DFT results

Calculations on monoclinic Ga₂O₃ with an optimally tuned hybrid (PBE-based) yield a tuned fraction of short-range exact exchange of 27.6 % and a second central moment of the Wannier function used in the tuning procedure of 1.04 Å². With r2SCAN, we obtain for a (210) slab of orthorhombic Sc₂Au (space group Pnma) a surface formation energy of 1.46 J m-2. Calculations on tetragonal Ca₁₅FeS₁₆ (space group I4/mmm) with r2SCAN yield an atomic volume of 22.7 Å3/atom.